{"formula": "C₅H₈N₂O₄S", "sg": "P2₁/c", "xc": "r2SCAN+rVV10", "N 2p PDOS per atom integrated over occupied states": 3.9, "band center ε_2p − E_VBM of occupied N states [eV]": -5.91, "S 3p PDOS per atom integrated over occupied states": 1.3, "band center ε_3p − E_VBM of occupied S states [eV]": -6.85}
{"formula": "sodium orthostannate", "sg": "P-1", "xc": "r2SCAN", "Sn 5s PDOS per atom integrated over occupied states": 0.9, "band center ε_5s − E_VBM of occupied Sn states [eV]": -6.92, "Sn 5p PDOS per atom integrated over occupied states": 1.1, "band center ε_5p − E_VBM of occupied Sn states [eV]": -2.20, "O 2p PDOS per atom integrated over occupied states": 5.2, "band center ε_2p − E_VBM of occupied O states [eV]": -0.90}
{"formula": "Sr₂WO₅", "sg": "C2/c", "xc": "r2SCAN", "W 5d PDOS per atom integrated over occupied states": 3.0, "band center ε_5d − E_VBM of occupied W states [eV]": -4.11, "O 2p PDOS per atom integrated over occupied states": 5.0, "band center ε_2p − E_VBM of occupied O states [eV]": -2.07}
{"formula": "B20 CoSi", "sg": "P213", "xc": "r2SCAN", "Co 3d PDOS per atom integrated over occupied states": 8.1, "occupied Co 3d band centre relative to E_F [eV]": -2.24, "Si 3p PDOS per atom integrated over occupied states": 2.8, "occupied Si 3p band centre relative to E_F [eV]": -5.44}
{"formula": "K2ZnSn2Se6", "sg": "P4/ncc", "xc": "r2SCAN+rVV10", "Sn 5p PDOS per atom integrated over occupied states": 2.1, "Se 4p PDOS per atom integrated over occupied states": 4.7, "band center ε_4p − E_VBM of occupied Se states [eV]": -1.69}
{"formula": "Ni₅InSe", "sg": "P4/mmm", "xc": "r2SCAN", "Se 4p PDOS per atom integrated over occupied states": 4.5, "occupied Se 4p band centre relative to E_F [eV]": -6.56}
{"formula": "Nb₄W₃Rh", "sg": "Pmmm", "xc": "r2SCAN", "Nb 4d PDOS per atom integrated over occupied states": 4.2, "occupied Nb 4d band centre relative to E_F [eV]": -2.56, "W 5d PDOS per atom integrated over occupied states": 5.0, "occupied W 5d band centre relative to E_F [eV]": -2.26, "Rh 4d PDOS per atom integrated over occupied states": 8.2, "occupied Rh 4d band centre relative to E_F [eV]": -3.46}
{"formula": "BaCe₂MnN₄", "sg": "Cmcm", "xc": "r2SCAN", "Mn 3d PDOS per atom integrated over occupied states": 5.2, "band center ε_3d − E_VBM of occupied Mn states [eV]": -2.92, "N 2p PDOS per atom integrated over occupied states": 4.1, "band center ε_2p − E_VBM of occupied N states [eV]": -2.78}
{"formula": "C₇H₁₀FO₇PS", "sg": "P-1", "xc": "r2SCAN+rVV10", "O 2p PDOS per atom integrated over occupied states": 4.9, "band center ε_2p − E_VBM of occupied O states [eV]": -3.92, "S 3p PDOS per atom integrated over occupied states": 1.5, "band center ε_3p − E_VBM of occupied S states [eV]": -6.77, "F 2p PDOS per atom integrated over occupied states": 5.3, "band center ε_2p − E_VBM of occupied F states [eV]": -5.25}
{"formula": "Gd₃Si₂O₆Cl₅", "sg": "C2/m", "xc": "r2SCAN", "Gd 5d PDOS per atom integrated over occupied states": 1.2, "band center ε_5d − E_VBM of occupied Gd states [eV]": -2.13, "Gd 4f PDOS per atom integrated over occupied states": 7.1, "band center ε_4f − E_VBM of occupied Gd states [eV]": -2.79, "Si 3p PDOS per atom integrated over occupied states": 0.9, "band center ε_3p − E_VBM of occupied Si states [eV]": -4.40}
{"formula": "NaTl₂ScCl₆", "sg": "P2₁/c", "xc": "r2SCAN+rVV10", "Tl 6s PDOS per atom integrated over occupied states": 2.0, "band center ε_6s − E_VBM of occupied Tl states [eV]": -2.72, "Tl 6p PDOS per atom integrated over occupied states": 0.7, "Sc 3d PDOS per atom integrated over occupied states": 1.5, "Cl 3p PDOS per atom integrated over occupied states": 5.5, "band center ε_3p − E_VBM of occupied Cl states [eV]": -1.75}
{"formula": "yttrium monoselenide", "sg": "P6₃/mmc", "xc": "r2SCAN", "Y 4d PDOS per atom integrated over occupied states": 2.2, "Se 4p PDOS per atom integrated over occupied states": 4.6, "occupied Se 4p band centre relative to E_F [eV]": -5.20}
{"formula": "monoclinic samarium oxymolybdate", "xc": "r2SCAN", "Sm 5d PDOS per atom integrated over occupied states": 1.2, "band center ε_5d − E_VBM of occupied Sm states [eV]": -2.80, "Mo 4d PDOS per atom integrated over occupied states": 3.3, "band center ε_4d − E_VBM of occupied Mo states [eV]": -4.97, "O 2p PDOS per atom integrated over occupied states": 4.8, "band center ε_2p − E_VBM of occupied O states [eV]": -2.62}
{"formula": "V₆Ga₂P", "sg": "P-62m", "xc": "r2SCAN", "P 3p PDOS per atom integrated over occupied states": 3.7, "occupied P 3p band centre relative to E_F [eV]": -5.23}
{"formula": "La₆GaTe₅", "sg": "C2/m", "xc": "r2SCAN+rVV10", "Ga 4p PDOS per atom integrated over occupied states": 2.3, "occupied Ga 4p band centre relative to E_F [eV]": -0.94, "Te 5s PDOS per atom integrated over occupied states": 1.6, "occupied Te 5s band centre relative to E_F [eV]": -12.07, "Te 5p PDOS per atom integrated over occupied states": 4.4, "occupied Te 5p band centre relative to E_F [eV]": -3.80}
{"formula": "ZrRh₂Zn", "sg": "Fm-3m", "xc": "r2SCAN", "Zr 4d PDOS per atom integrated over occupied states": 3.0, "occupied Zr 4d band centre relative to E_F [eV]": -3.27, "Rh 4d PDOS per atom integrated over occupied states": 8.5, "occupied Rh 4d band centre relative to E_F [eV]": -3.00, "Zn 3d PDOS per atom integrated over occupied states": 10, "occupied Zn 3d band centre relative to E_F [eV]": -7.29}
{"formula": "Sr₃BiAlO₆", "sg": "P2₁/c", "xc": "r2SCAN", "O 2p PDOS per atom integrated over occupied states": 5.2, "band center ε_2p − E_VBM of occupied O states [eV]": -2.79}
{"formula": "SrNi₆Si₄", "sg": "P-6m2", "xc": "r2SCAN", "Ni 3d PDOS per atom integrated over occupied states": 8.9, "occupied Ni 3d band centre relative to E_F [eV]": -2.40, "Si 3p PDOS per atom integrated over occupied states": 3.1, "occupied Si 3p band centre relative to E_F [eV]": -4.24}
{"formula": "C9H6Cd2Cl3N7", "sg": "P21", "xc": "r2SCAN+rVV10", "Cd 4d PDOS per atom integrated over occupied states": 10, "band center ε_4d − E_VBM of occupied Cd states [eV]": -6.52, "C 2p PDOS per atom integrated over occupied states": 2.7, "band center ε_2p − E_VBM of occupied C states [eV]": -4.90, "N 2p PDOS per atom integrated over occupied states": 3.4, "band center ε_2p − E_VBM of occupied N states [eV]": -4.54}
{"formula": "Cs₂PbBr₃Cl", "sg": "Immm", "xc": "r2SCAN+rVV10", "Cs 5p PDOS per atom integrated over occupied states": 6.0, "band center ε_5p − E_VBM of occupied Cs states [eV]": -7.84, "Pb 6s PDOS per atom integrated over occupied states": 1.9, "band center ε_6s − E_VBM of occupied Pb states [eV]": -6.70, "Pb 6p PDOS per atom integrated over occupied states": 1.4, "Br 4p PDOS per atom integrated over occupied states": 5.6}
{"formula": "LiSrPdP2", "sg": "I-4m2", "xc": "r2SCAN", "Pd 4d PDOS per atom integrated over occupied states": 9.3, "occupied Pd 4d band centre relative to E_F [eV]": -3.28, "P 3p PDOS per atom integrated over occupied states": 4.1, "occupied P 3p band centre relative to E_F [eV]": -3.51}
{"formula": "Ra₃CdSi₂O₈", "sg": "P-3m1", "xc": "r2SCAN", "Cd 4d PDOS per atom integrated over occupied states": 9.9, "band center ε_4d − E_VBM of occupied Cd states [eV]": -6.69, "Si 3p PDOS per atom integrated over occupied states": 0.9, "band center ε_3p − E_VBM of occupied Si states [eV]": -3.42, "O 2p PDOS per atom integrated over occupied states": 5.3, "band center ε_2p − E_VBM of occupied O states [eV]": -1.95}
{"formula": "CrCoRh", "sg": "Cmcm", "xc": "r2SCAN", "Cr 3d PDOS per atom integrated over occupied states": 5.0, "occupied Cr 3d band centre relative to E_F [eV]": -2.11, "Co 3d PDOS per atom integrated over occupied states": 7.7, "occupied Co 3d band centre relative to E_F [eV]": -2.56, "Rh 4d PDOS per atom integrated over occupied states": 8.3, "occupied Rh 4d band centre relative to E_F [eV]": -3.11}
{"formula": "ScRhPdCu", "sg": "Pmmm", "xc": "r2SCAN", "Sc 3d PDOS per atom integrated over occupied states": 1.8, "occupied Sc 3d band centre relative to E_F [eV]": -2.57, "Rh 4d PDOS per atom integrated over occupied states": 8.5, "occupied Rh 4d band centre relative to E_F [eV]": -2.04, "Pd 4d PDOS per atom integrated over occupied states": 9.3, "occupied Pd 4d band centre relative to E_F [eV]": -3.17}